Simulation summary

At the DD-r²SCANH level, CuAg3Si2Se6 in P1 (at 1.5 GPa) shows a computed E_g of 1.78 eV.